First-principles data

DFT (r2SCAN) run on Sc4Ru2GaSn (R-3m), neutral Sc vacancy (next to 1 Ga, 4 Ru, 6 Sc and 3 Sn), 32-atom cell, from the pure elements finished: energy of formation = 1.78 eV